Calculated properties

1. aqueous Ga-Sb scission with HCl as the etching species (Ga(OH)₂(H₂O)-SbH₂ cluster for GaSb), 3 more waters included explicitly, 1 mol dm⁻³ etchant with its components already associated, metal first takes up the new ligand: ωB97M-V/C-PCM//B3LYP-D4 (remark: this method missed its lab check; the change with temperature is unreliable; the metal has fewer neighbors than in many solids, so may react far more easily than its film; the metal may hold too few waters; ωB97M-V's barriers on metals are below measured ones) decadic logarithm of the Eyring–Polanyi rate per bond in s⁻¹ at 80 °C with the pre-formed etchant complex at 1 mol dm⁻³ -4.0